CrTa7 (R-3m) by r2SCAN -> magnetic moment 0.00 μB/atom
MnRh6Zn5 (Cmmm) by r2SCAN -> root mean square Fermi velocity 3.54 10⁵ m/s, plasma frequency ω_p along a 4.15 eV, plasma frequency along the b axis 3.23 eV, c-axis plasma frequency 3.35 eV
Al2GaN3 (Cmc2_1) by HSE06 -> magnetic moment 0.00 μB/atom
L10 CoPt (P4/mmm), cobalt self-interstitial by r2SCAN -> volume change on inserting one Co atom 17.3 Å³, change in total magnetic moment of the cell on adding one Co atom 2.99 μB
lithium ditungstate(001) slab (P-1) by the study of adsorption in HSE06 (starting from r2SCAN's structures) -> adsorption energy E_ads of OH calculated with the HSE06 hybrid functional 2.57 eV
AlCd2CuS4 (I-4) by an optimally tuned hybrid (PBE-based, with a spin-orbit correction) -> theoretical direct–fundamental bandgap difference (optimally tuned hybrid functional) 0.00 eV
GaSiTa4(100) slab (P4/mcc) by r2SCAN -> surface energy σ 2.84 J m-2
tricobalt boride (Pnma) by r2SCAN -> magnetic moment 1.06 μB/atom; vs experimental value: saturation moment per atom 0.833 μB (Fe3C type)